Q: What does r²SCAN+rVV10//rev-vdW-DF2 give for the reaction SiH3Cl* → SiH2Cl* + H* on Si-terminated C54-TiSi2(111) precovered with 8.8 Si per nm² (1.36 nm² cell) (remark: the same calculation in rev-vdW-DF2 missed its lab check on clean surfaces' barriers)?
A: The reaction barrier measured from the adsorbed reactant is 0.92 eV, the ETS − E(separately adsorbed products) is 1.61 eV and the ETS − E(gas-phase reactant) is 0.61 eV.